[HSE06] WMoS₄ (space group P-6m2), neutral Moᵢ, 24-atom supercell: theoretical energy gap between occupied and unoccupied states = 0.000 eV
[PBEsol] tetragonal TlInTe₂ (space group I4/mcm): theoretical energy gap between occupied and unoccupied states = 0.100 eV, theoretical largest eigenvalue gap in the neighborhood of the Fermi level = 0.467 eV [measured: band gap 0.86 eV (indirect)]